Computed values

ZnInGaO4 (R3m), Na substituting for Zn, ordered structure, charge state -1, phonon-carrier scattering neglected, directionally averaged / r2SCAN + T-matrix and Boltzmann transport (remark: this method missed its lab check on dopants that give free carriers; the defect's scattering is probably a little low; the change in the bonds probably reaches beyond the atoms calculated; the real, disordered material conducts heat much less well) / lattice thermal conductivity at 300 K (1e17 defects/cm³) 24.8 W/(m K) / lattice thermal conductivity at 300 K (1e18 defects/cm³) 24.7 W/(m K) / lattice thermal conductivity at 300 K (1e19 defects/cm³) 24.5 W/(m K) / lattice thermal conductivity at 300 K (1e20 defects/cm³) 22.8 W/(m K) / lattice thermal conductivity at 300 K (1e21 defects/cm³) 15.8 W/(m K)